Calculations on WMoN2 [P-3m1] with MACE-MPA-0 (machine-learned potential) yield an elastic stiffness constant C44 of 211.2 GPa, a Hill-averaged Poisson ratio of 0.289, a polycrystalline longitudinal sound velocity of 7.623 km/s, a transverse wave speed cT in a polycrystalline solid of 4.153 km/s and a Debye temperature from elastic constants of 641.1 K. Calculations on Li2TaNbO6 [R3] (ε_biax = +1.5% in the (0001) plane, all other strains zero) with DFT (PBE) yield a strain energy per atom of 3.040 meV/atom and a mean biaxial stress (tension positive) of 3.479 GPa. Calculations on InSb [Immm] (-0.5% biaxial strain in the (100) plane) with DFT (PBE) yield a calculated VBM–CBM gap of 0.00 eV. Experiment gives unstrained InSb (sphalerite, F-43m) a band gap of 0.17 eV (300 K, direct). With RPBE, we obtain for Mg3Zn3SSe5 [P3m1] (on the lattice of Cd3Zn3SSe5) an orientationally averaged effective hole mass (harmonic average) of 0.436 m₀. With PET-OMAD-S (machine-learned potential), we obtain for GeSn4C [P3m1] a formation energy per atom of 0.49 eV per atom. With DFT (PBEsol), we obtain for a freestanding sheet of Hf2ZrSnSe8 (isotropic in-plane strain of -1%) an average distance from each atom to its closest neighbor of 2.660 angstrom, a z_max − z_min of the atomic positions of 3.212 angstrom, a shortest center-to-vertex distance in the Zr coordination polyhedron of 2.674 angstrom and a distance from zirconium to the furthest atom in its first coordination sphere of 2.676 angstrom. With DFT (PBE), we obtain for Y2Ni3Ge4 [Cmce] a unit-cell parameter a of 5.570 angstrom, a cell length b of 14.51 angstrom and a lattice constant c of 7.256 angstrom. With rVV10, we obtain for AgInPCl [P-6m2] (at a pressure of 6 GPa) a calculated VBM–CBM gap of 0.00 eV. Calculations on a sheet of Y2C2IBr (-3% uniaxial strain in its plane, at right angles to a shortest lattice vector) with DFT (PBE) yield a unit-cell parameter a of 3.852 angstrom, a cell length b of 6.957 angstrom, an average distance from each atom to its closest neighbor of 2.216 angstrom, a z_max − z_min of the atomic positions of 6.919 angstrom, a shortest center-to-vertex distance in the Br coordination polyhedron of 2.896 angstrom and a distance from bromine to the furthest atom in its first coordination sphere of 3.044 angstrom. With MS2, we obtain for Ca2La [Fd-3m] a calculated VBM–CBM gap of 0.00 eV. Calculations on SnSTe [F-43m] (at the lattice parameters of ReSTe) with DFT (PBEsol) (remark: doubtful) yield a density of states within about 0.4 eV of the Fermi energy of 0.331 states/eV per atom. With optB88-vdW, we obtain for Sr2HfPbO6 [Fm-3m] (at a pressure of 3 GPa) (remark: doubtful) a CBM effective mass of 0.34 m₀. Calculations on In3AlP3As [Cm] with DFT (PBEsol) yield a unit-cell parameter a of 8.249 angstrom, a cell length b of 8.231 angstrom, a lattice constant c of 7.115 angstrom, a theoretical density of 4.540 g/cm3 and an average distance from each atom to its closest neighbor of 2.449 angstrom. With MACE-MPA-0 (machine-learned potential), we obtain for Ru5GeSi2 [P2/m] (-1% biaxial strain in the (100) plane) a V/N of 13.3 Å³ per atom. With DFT (r2SCAN), we obtain for Ag4VFe3O8 [P1] a maximum spin magnetic moment on a single atom of 4.140 μ_B. With PET-MAD-S 1.6 (machine-learned potential), we obtain for RbInTe2 [I4/mcm] (remark: without LO-TO splitting) a maximum zone-center phonon frequency (no LO-TO splitting) of 185 cm-1. With SevenNet-l3i5 (machine-learned potential), we obtain for YGa2AlN4 [P-42m] a min. optical phonon freq. at Γ (imag. as negative) of 147.4 cm-1. Calculations on Ni4Hg3Sn3 [P2/m] (+1.5% biaxial strain in the (001) plane) with DFT (PBE) yield a distance from nickel to the furthest atom in its first coordination sphere of 3.030 angstrom and a lattice strain Δd/d0 of the (001) planes of -1.606 %. Calculations on hcp yttrium [P6_3/mmc] (under biaxial strain of +1.2% in the (0001) plane) with MEAM (force field) yield a strain energy per atom of 2.491 meV/atom and a mean biaxial stress (tension positive) of 0.982 GPa. With DFT (LDA), we obtain for cupric oxide (CuO) [P4_2/mmc] a density of states within about 0.2 eV of the Fermi energy of 0.554 states/eV per atom and a mean magnitude of the group velocity on the Fermi surface of 3.001 10⁵ m/s. With DFT (r2SCAN), we obtain for Cd2Mg2S3Te [P3m1] a calculated VBM–CBM gap of 0.84 eV. With vdW-DF-cx, we obtain for layered LiCoO2 [R-3m] (+1.5% uniaxial strain along [0001], other dimensions held) a strain energy per atom of 1.267 meV/atom and a uniaxial normal stress (compression negative) of 3.243 GPa. With PET-OMat-S (machine-learned potential), we obtain for HfNb2O6 [C222] a min. optical phonon freq. at Γ (imag. as negative) of 64.92 cm-1. Calculations on Hf3ZrSe8 [Immm] with MACE-MPA-0 (machine-learned potential) (remark: without LO-TO splitting) yield a maximum zone-center phonon frequency (no LO-TO splitting) of 209 cm-1. Calculations on RhCo [Imma] with DFT (LDA) (remark: doubtful: the cells may be in different spin or electronic states, so their differences needn't come from the stated change) yield a formation energy per atom of 0.10 eV per atom. With DFT (PBEsol), we obtain for MoTi3V2N6 [Pmm2] a density of states within about 0.4 eV of the Fermi energy of 0.597 states/eV per atom. With DFT (r2SCAN), we obtain for D022 titanium trialuminide a density of states within about 0.2 eV of the Fermi energy of 0.409 states/eV per atom and a mean magnitude of the group velocity on the Fermi surface of 4.950 10⁵ m/s. With PBE+D3(BJ), we obtain for HfSnS4 [P3m1] a V/N of 22.2 Å³ per atom. With PET-MAD-S 1.6+D3(BJ) (machine-learned potential), we obtain for PbSrTi2O6 [Fm-3m] (uniaxial strain ∥ [001]: -1%) a strain energy per atom of 1.035 meV/atom and a uniaxial normal stress (compression negative) of -2.827 GPa. Calculations on ScVC2 [P63/mmc] with DFT (PBE) yield a formation energy per atom of -0.53 eV per atom. With PET-OMAD-S (machine-learned potential), we obtain for SrPb3S2Se2 [R-3m] an isotropic shear modulus μ (Hill approximation) of 25.64 GPa, an isotropic Young's modulus in the Voigt–Reuss–Hill (VRH) scheme of 65.50 GPa, an elastic stiffness constant C11 of 81.87 GPa, an elastic stiffness constant C12 of 26.35 GPa, an elastic stiffness constant C13 of 39.26 GPa and an elastic stiffness constant C33 of 67.69 GPa. Calculations on BSbO4 [I4_1/amd] with DFT (PBEsol) yield a Debye temperature from elastic constants of 721.8 K.